{"formula": "CdCu₂SiSe₄", "sg": "No. 111", "xc": "r2SCAN+rVV10", "G-modulus [GPa]": 24, "tensile modulus [GPa]": 63}
{"formula": "FeCu₃S₄", "sg": "No. 121", "xc": "r2SCAN+rVV10", "average volume per atom [A^3/atom]": 17.4}
{"formula": "GaPtMgLi", "sg": "No. 164", "xc": "PBEsol", "average volume per atom [A^3/atom]": 16.4}
{"formula": "PdSr₂BaBO₂N", "sg": "No. 129", "xc": "r2SCAN+rVV10", "calculated density [g/cc]": 5.84, "decomposition energy ΔEd (compound minus competing phases) [meV/atom]": 66, "cohesive energy [eV atom⁻¹]": 5.38, "total density of states (TDOS) at EF [per eV per atom]": 0.04}